We ran HSE06 hybrid DFT on Cs2Pt3Se4 in Fmmm, No. 69 and found that its theoretical VBM–CBM gap is 2.16 eV. When Zr4CuSnC2 in P-6m2 is calculated with r2SCAN meta-GGA, the N_4d(E_F) of Zr in states/(eV·Zr atom) is 1.11, the N_3d(E_F) of Cu in states/(eV·Cu atom) is 0.17, the N_5s(E_F) of Sn in states/(eV·Sn atom) is 0.013, the N_5p(E_F) of Sn in states/(eV·Sn atom) is 0.16 and the N_2p(E_F) of C in states/(eV·C atom) is 0.17. We ran r2SCAN meta-GGA on Zr3NiRh2 in Cmmm and found that its minimum Zr–Ni interatomic distance is 2.77 Å and its minimum Zr–Rh interatomic distance is 2.82 Å. When CuNi2S4 in Cmmm, No. 65 is calculated with r2SCAN meta-GGA, the N_3d(E_F) of Cu in states/(eV·Cu atom) is 0.26, the N_3d(E_F) of Ni in states/(eV·Ni atom) is 0.24 and the N_3p(E_F) of S in states/(eV·S atom) is 0.27. When YIr in Pnma, No. 62 is calculated with r2SCAN meta-GGA, the interband part of Im ε(ω) at a photon energy of 0.5 eV is 49, the interband part of Im ε(ω) at a photon energy of 0.75 eV is 50, the interband part of Im ε(ω) at a photon energy of 1 eV is 40, the interband part of Im ε(ω) at a photon energy of 1.25 eV is 36, the interband part of Im ε(ω) at a photon energy of 1.5 eV is 30 and the interband part of Im ε(ω) at a photon energy of 2 eV is 27. We ran r2SCAN meta-GGA on MnCoIr2 in I-4m2, No. 119 and found that its net spin moment is 0.00 Bohr magnetons per atom. When PtCu6Au5 in Immm, No. 71 is calculated with r2SCAN meta-GGA, the number of electrons in occupied 5d states per Pt atom is 9.3, the centre of gravity of the occupied Pt 5d states with respect to the Fermi energy is -3.03 eV, the number of electrons in occupied 3d states per Cu atom is 9.8, the centre of gravity of the occupied Cu 3d states with respect to the Fermi energy is -2.47 eV, the number of electrons in occupied 5d states per Au atom is 9.7 and the centre of gravity of the occupied Au 5d states with respect to the Fermi energy is -4.94 eV. We ran r2SCAN+rVV10 on K3Y3SnS8 in R-3m, No. 166 and found that its formation energy from the elements is -1.84 eV atom⁻¹. When HfCo3Si2 in P6/mmm is calculated with r2SCAN meta-GGA, the worst-axis resistivity scaling figure of merit ρ_0 × λ is 26.8 ×10⁻¹⁶ Ω m². When YAg5Al2 in Immm is calculated with r2SCAN meta-GGA, the average volume per atom is 19.0 Å³/atom. We ran r2SCAN meta-GGA on Y3Ru2Ag in P4/mmm, No. 123 and found that its stiffness matrix element C11 is 181 GPa, its stiffness matrix element C12 is 41.1 GPa, its stiffness matrix element C13 is 65.6 GPa, its stiffness matrix element C33 is 130 GPa, its stiffness matrix element C44 is 36.7 GPa and its stiffness matrix element C66 is 32.6 GPa. When Y2Ga5Al in I4/mmm, No. 139 is calculated with r2SCAN meta-GGA, the interband part of Im ε(ω) at a photon energy of 3 eV is 14 and the interband part of Im ε(ω) at a photon energy of 5 eV is 6.8. We ran r2SCAN meta-GGA on K2RhH2F8 in P21/c, No. 14 and found that its electric field gradient V_zz at H is 2.83 ×10²¹ V/m², its asymmetry parameter η of the H EFG tensor is 0.02, its abs(C_Q) for H is 0.196 MHz and its highest-frequency H NQR line is 0.148 MHz. When Gd2PtAl6Si4 in R-3m is calculated with r2SCAN meta-GGA, the minimum Al–Si interatomic distance is 2.49 Å, the minimum Pt–Al interatomic distance is 2.52 Å and the minimum Gd–Si interatomic distance is 2.95 Å. We ran r2SCAN shifted to the HSE06 gap on KYAs2O7 in C2, No. 5 and found that its refractive index at 589 nm at 36° to the c axis is 1.69, its n_b(589 nm) is 1.71 and its refractive index at 589 nm for light polarized at 46° to a is 1.71. When CsMn(SCN)3 in P21/c, No. 14 is calculated with r2SCAN meta-GGA, the stiffness matrix element C44 is 5.8 GPa, the stiffness matrix element C55 is 2.4 GPa, the stiffness matrix element C66 is 7.5 GPa, the stiffness matrix element C15 is -0.1 GPa, the stiffness matrix element C25 is 0.5 GPa and the stiffness matrix element C35 is 0.6 GPa. We ran r2SCAN+rVV10 shifted to the HSE06 gap on C12H24MnN10O10 in P-1, No. 2 and found that its refractive index n at 30° from [010] (λ = 589 nm) is 1.46, its refractive index at 589 nm at 54° to the c axis is 1.76 and its refractive index at 589 nm at 41° to the c axis is 1.78. When Ca2AgSn5 in I-42m, No. 121 is calculated with r2SCAN meta-GGA, the R at λ = 450 nm is 71 %, the R at λ = 550 nm is 73 %, the R at λ = 633 nm is 73 % and the R at λ = 650 nm is 73 %. We ran r2SCAN meta-GGA on Li2CeTmSe4 in P2/m, No. 10 and found that its minimum Li–Se interatomic distance is 2.82 Å, its minimum Tm–Se interatomic distance is 2.83 Å and its minimum Ce–Se interatomic distance is 2.94 Å. When MgTi2Ir3 in P4/mmm, No. 123 is calculated with r2SCAN meta-GGA, the stiffness matrix element C11 is 361 GPa, the stiffness matrix element C12 is 99.9 GPa, the stiffness matrix element C13 is 132 GPa, the stiffness matrix element C33 is 236 GPa, the stiffness matrix element C44 is 101 GPa and the stiffness matrix element C66 is 93.9 GPa. We ran r2SCAN meta-GGA on BaScPd2Ga2 in P-3m1, No. 164 and found that its electric field gradient V_zz at Ba is -13.3 ×10²¹ V/m², its asymmetry parameter η of the Ba EFG tensor is 0.00, its abs(C_Q) for Ba is 76.1 MHz, its highest-frequency Ba NQR line is 38.0 MHz, its electric field gradient V_zz at Sc is 1.68 ×10²¹ V/m² and its asymmetry parameter η of the Sc EFG tensor is 0.00. When Hf2TiNi2 in P4/mbm is calculated with r2SCAN meta-GGA, the average volume per atom is 16.3 Å³/atom. When CaV2Ir2 in I4/mmm, No. 139 is calculated with r2SCAN meta-GGA, the abs(C_Q) for V is 3.67 MHz and the highest-frequency V NQR line is 0.786 MHz. We ran r2SCAN+rVV10 on CsRbPb2As2 in P3m1, No. 156 and found that its formation energy from the elements is -0.47 eV atom⁻¹.